Simulation summary

When Hf substituting for Zr in AgFeZr2F11 (C2/m) (1 in 4) is calculated with MN15, the theoretical energy gap between occupied and unoccupied states is 6.045 eV, the total spin magnetic moment of the cell is 8 Bohr magnetons and the maximum local spin moment is 3.761 Bohr magnetons.

We ran HSE06+D3(BJ) on As incorporated on the Se sublattice (AsSe) (next to 3 Pt) in HfPtS₂Se₂ (P3m1) (1 in 8) and found that its theoretical energy gap between occupied and unoccupied states is 0.000 eV.

We ran HISS on a neutral In vacancy (next to 2 N) in In4NAs3 (P-4m2) (32-atom cell) (remark: doubtful: the moment doesn't fit the electron count, so bands are partly filled on this k-mesh) and found that its theoretical energy gap between occupied and unoccupied states is 0.000 eV, its total spin magnetic moment of the cell is 2 Bohr magnetons and its maximum local spin moment is 0.838 Bohr magnetons.

When Br substituting for C in 3C-SiC (F-43m) (6.25% Br) is calculated with LDA, the theoretical energy gap between occupied and unoccupied states is 0.000 eV.

We ran vdW-DF2 on Ti₄AlN₃ (P6₃/mmc) and found that its theoretical energy gap between occupied and unoccupied states is 0.000 eV.

When a neutral P monovacancy (VP) (site 6 of 8) in InGa₂Al₅P₈ (Pm) (32-atom cell) is calculated with r2SCANh, the theoretical energy gap between occupied and unoccupied states is 0.000 eV.

When Bi substituting for Te (site 4 of 6) in BeHg2Te3 (P3m1) (1 in 24) is calculated with HSEsol, the theoretical energy gap between occupied and unoccupied states is 0.000 eV.

We ran LDA on ordered Cd₀.₆₂₅Hg₀.₃₇₅Te (Cm) and found that its theoretical energy gap between occupied and unoccupied states is 0.000 eV.

We ran HSE06 on Co incorporated on the B sublattice (CoB) in zinc-blende boron nitride (12.5% Co) and found that its theoretical energy gap between occupied and unoccupied states is 0.000 eV, its total spin magnetic moment of the cell is 2 Bohr magnetons and its maximum local spin moment is 1.849 Bohr magnetons.

When Ag₂HgSnS₂Te₂ (C2) is calculated with r2SCAN+D3(BJ)-ATM, the theoretical energy gap between occupied and unoccupied states is 0.154 eV.

We ran DD-RSH-CAM on W incorporated on the Ag sublattice (WAg) in silver tetracyanoborate (P4̄3m) (1 in 4) (remark: doubtful: the result may have an error that comes from the set-up or the analysis) and found that its theoretical energy gap between occupied and unoccupied states is 0.000 eV.

We ran HSE06 on wurtz-stannite copper cadmium tin sulphide and found that its theoretical energy gap between occupied and unoccupied states is 1.277 eV.

We ran DD-RSH-CAM on Cu incorporated on the Mg sublattice (CuMg) (4-fold site) in Mg₃Nb₆O₁₁ (P3̄m1) (1 in 6) and found that its theoretical energy gap between occupied and unoccupied states is 0.000 eV.

We ran LDA on Cd7Se3Te4 (R3m) and found that its theoretical energy gap between occupied and unoccupied states is 0.029 eV.

When Te substituting for Br (site 2 of 2) in Pb4AsSbBr2 (P2/m) (1 in 8) is calculated with BEEF-vdW, the theoretical energy gap between occupied and unoccupied states is 0.000 eV.

We ran TPSS on In5Al2P5Sb2 (R3m) and found that its theoretical energy gap between occupied and unoccupied states is 0.000 eV.

When a neutral Ga-on-P antisite (GaP) (site 1 of 4) in Ga₅Al₂P₄Sb₃ (Cm) (42-atom cell) is calculated with HSE06 (remark: doubtful: the moment doesn't fit the electron count, so bands are partly filled on this k-mesh), the theoretical energy gap between occupied and unoccupied states is 0.000 eV, the total spin magnetic moment of the cell is 1 Bohr magnetons and the maximum local spin moment is 0.190 Bohr magnetons.

When Si incorporated on the Sn sublattice (SiSn) (8-fold site) in Sr₅Sn₃ (Fmmm) (1 in 12) is calculated with HSE06, the theoretical energy gap between occupied and unoccupied states is 0.000 eV.

We ran HSE06 on Li₆Nb₂PO₆ (P1) (close pair) and found that its theoretical energy gap between occupied and unoccupied states is 1.476 eV.

When neutral interstitial Cu (Cuᵢ) in Ga₂Al₄P₃Sb₃ (Pm) (48-atom cell) is calculated with optB88-vdW, the theoretical energy gap between occupied and unoccupied states is 0.000 eV.

When Au incorporated on the Ga sublattice (AuGa) in delafossite copper(I) gallium oxide (25% Au) is calculated with PBEsol+D3(BJ), the theoretical energy gap between occupied and unoccupied states is 0.138 eV.

When a neutral Ba monovacancy (VBa) (9-fold site) in Ba₃Ti₂S₇ (I4/mmm) (24-atom cell) is calculated with LDA, the theoretical energy gap between occupied and unoccupied states is 0.000 eV.

We ran LDA on a neutral P monovacancy (VP) (site 3 of 4) in In₅NP₄ (Cm) (30-atom cell) and found that its theoretical energy gap between occupied and unoccupied states is 0.000 eV.

When a neutral In monovacancy (VIn) (site 3 of 3) in ordered In₀.₅Ga₀.₅Sb (Pm) (24-atom cell) is calculated with N12, the theoretical energy gap between occupied and unoccupied states is 0.000 eV.

We ran HSE06 on a neutral native O interstitial (Oᵢ) in FrHO (Cmc2₁) (36-atom cell) and found that its theoretical energy gap between occupied and unoccupied states is 2.252 eV, its total spin magnetic moment of the cell is 2 Bohr magnetons and its maximum local spin moment is 1.116 Bohr magnetons.

We ran HSE06 on Re incorporated on the Mg sublattice (ReMg) in chalcopyrite magnesium silicon diphosphide (I4̄2d) (25% Re) and found that its theoretical energy gap between occupied and unoccupied states is 0.000 eV.

When Br incorporated on the N sublattice (BrN) in B1 gallium mononitride (1 in 27) is calculated with LDA, the theoretical energy gap between occupied and unoccupied states is 0.000 eV.

When a neutral Au interstitial in Fr4AuCl3 (Cmmm) (32-atom cell) is calculated with RS-DDH, the theoretical energy gap between occupied and unoccupied states is 2.136 eV, the total spin magnetic moment of the cell is 1 Bohr magnetons and the maximum local spin moment is 0.156 Bohr magnetons.

We ran N12 on Ag substituting for Pd in pyrite-type PdN2 (Pa-3) (1 in 8) and found that its theoretical energy gap between occupied and unoccupied states is 0.000 eV.

When Se incorporated on the P sublattice (SeP) in Fr₄ZnP₂ (R3̄m) (1 in 8) is calculated with optB86b-vdW, the theoretical energy gap between occupied and unoccupied states is 0.000 eV.

When In₆N₂PAs₃ (P1) is calculated with PBEsol, the theoretical energy gap between occupied and unoccupied states is 0.000 eV.

When Nb substituting for Si in orthorhombic BeSiN2 (Pna21) (1 in 8) is calculated with DSH, the theoretical energy gap between occupied and unoccupied states is 2.858 eV, the total spin magnetic moment of the cell is 1 Bohr magnetons and the maximum local spin moment is 0.498 Bohr magnetons.